Task: estimate the GGA-PBE result for the (112̄0) face of EuGe2-type CaSi₂ (11.6 Å film).
Answer: DOS near E_F (about ±0.2 eV) 0.193 states/eV per atom